Computed values

Crystal; Case; Method; Shortest interfacial C–Mo bond, adsorbate C to surface Mo [Å]; Shortest interfacial O–Mo bond, adsorbate O to surface Mo [Å]; r(C–H) within the adsorbate [Å]; r(C–O) within the adsorbate [Å]
HCO adsorbed on Mo(321) precovered with 3.6 N(CH3)2 per nm²; 1.11 nm² cell; rev-vdW-DF2; 2.11; 2.09; 1.11; 1.43